Computed values

a monoclinic Ba6SSe3Te2(11-2) slab (No. 12) (Ba6SSe3Te2 termination above Ba6SSe3Te2, from the bulk band edges) was studied in hybrid DFT (HSE06), where its valence band maximum below the vacuum level equals 4.7 eV.

Within PBE0, an interstitial K atom in alpha-quartz O2Si (remark: the host may rearrange around K_i(-1)) is found to have a (+1/-1) defect level above the top of the valence band of 6.98 eV.

Within DFT (r2SCAN), a pyrochlore Nd2O7Pt2(100) slab (a half-occupied layer of Nd2Pt2 termination above O) is found to have a surface energy of 2.1 J/m2.

Within r2SCAN with HSE06 band edges, Ga on In's site in Ba2InGaO5 (Imma) is found to have a full width at half maximum of the emission band at 300 K for electron capture at charge +1 of 0.61 eV.

Within r2SCAN+rVV10, a tetragonal AsCuIn2Te2(100) slab (No. 119) (AsCuIn2Te2 termination above AsCuIn2Te2) is found to have a surface relaxation Δz of the outer Te atoms (relative to the slab center, outward positive) of 0.27 Å, a surface relaxation Δz of the outer Cu atoms (relative to the slab center, outward positive) of -0.47 Å and a surface relaxation Δz of the outer As atoms (relative to the slab center, outward positive) of 0.22 Å.

Within r2SCAN+U, a hexagonal MnNa6O4(11-20) slab (No. 186) (Na (out of NaO) termination above O (out of NaO) and Na, from the bulk band edges) is found to have a valence band maximum below the vacuum level of 2.0 eV.

Within DFT (r2SCAN), monoclinic Ir3NiO6 (No. 10) is found to have a calculated energy band gap of 0.0 eV.

A La substitutional on Si in 4H-CSi (Wyckoff site 2a, x = 0, y = 0, z = 0) was studied in hybrid DFT (HSE06), where its zero-phonon transition energy for electron capture by the q = 0 defect equals 2.05 eV, its relaxation energy E_rel (electron capture, initial charge 0) equals 0.46 eV, its average phonon energy ⟨ħω⟩ for electron trapping at a defect of charge 0 equals 69 meV, its lower bound on the Huang–Rhys factor S for electron capture in charge state 0 equals 6.7, its classical activation energy for non-radiative electron capture by a centre of charge 0 equals 1.36 eV and its peak emission energy E_em for electron capture at charge 0 (if radiative) equals 1.58 eV.

A N vacancy in rhombohedral MgN2Ti (No. 166) was studied in r2SCAN with HSE06 band edges (remark: further charges may be stable; By its imaginary polar vibration the perfect crystal would distort at 0 K, and these numbers are for the undistorted form), where its number of unpaired spins in charge state +3 equals 0.00 and its number of unpaired spins in charge state +2 equals 1.

Within r2SCAN with HSE06 band edges, a P antisite on the As site in monoclinic AsBe2Ge2P3 (No. 5) (optimal growth conditions for forming the defect) is found to have a formation energy ΔE_f with the Fermi level at the center of the bandgap of -0.04 eV.

Within hybrid DFT (HSE06), a random alloy of SrSi0.875Ge0.125O3 (No. 15) is found to have a calculated energy band gap of 6.2 eV.

An In substitutional on Hf paired with a Sc substitutional on Hf in monoclinic HfO2 (No. 14) was studied in PBE0 (remark: the host may rearrange around In_Hf–Sc_Hf(+1); the host may rearrange around In_Hf(+1)), where its pair binding energy for (In_Hf–Sc_Hf)⁺¹ from In_Hf⁺¹ + Sc_Hf⁰ (> 0 is attractive) equals 0.22 eV.